Mo8Co (I4/mmm) was studied in DFT-LDA (remark: doubtful: it includes the strain energy of another functional's geometry), where its ΔH_f equals 0.13 eV/atom. V2FePt9 (P4/mmm, no. 123) was studied in r²SCAN, where its ΔH_f equals -0.45 eV/atom. Within TM, Zn3Sn3Se2Te4 (C2/m, no. 12) (remark: doubtful: it includes the strain energy of another functional's geometry) is found to have a ΔH_f of -0.27 eV/atom. Hf2Co (I4/mcm, no. 140) was studied in r²SCAN, where its ΔH_f equals -0.23 eV/atom. Within GGA-PBEsol, CsTl2OCl (P4/mbm, no. 127) is found to have a ΔH_f of -0.93 eV/atom. NbPd4Au3 (I4/mmm, no. 139) was studied in PET-OMat-S (machine-learned potential), where its ΔH_f equals -0.25 eV/atom. Within DFT-LDA, W4S7Te (P3m1, no. 156) (remark: doubtful: it includes the strain energy of another functional's geometry) is found to have a ΔH_f of -0.84 eV/atom. Within HSE, FeMoS4Cl (P4/nmm, no. 129) (remark: doubtful: it includes the strain energy of another functional's geometry) is found to have a ΔH_f of -0.31 eV/atom. Ga4Bi3Sb (I4mm, no. 107) was studied in GGA-PBEsol, where its ΔH_f equals 0.04 eV/atom. C14H14N4S6 (P-1) was studied in N12 (remark: doubtful: it includes the strain energy of another functional's geometry), where its ΔH_f equals -0.02 eV/atom. Within BEEF-vdW, Ti6P3Se4S2 (C2/m, no. 12) is found to have a ΔH_f of -1.16 eV/atom. C5H10N10S2 (P-1, no. 2) was studied in rVV10, where its ΔH_f equals 0.17 eV/atom. Within vdW-DF2, V2MoGe6 (C222) is found to have a ΔH_f of 0.20 eV/atom. Within MS0, ZrN (P-62m) is found to have a ΔH_f of -1.53 eV/atom. Experiment gives ZrN (fcc metal lattice, Fm-3m) a formation enthalpy of -365.3 kJ/mol (298 K). Cu4Zr2Te5S (Cm, no. 8) was studied in GGA-PBEsol, where its ΔH_f equals -0.58 eV/atom. CaMg5Se6 (C2/m, no. 12) was studied in r2SCAN-L, where its ΔH_f equals -1.49 eV/atom.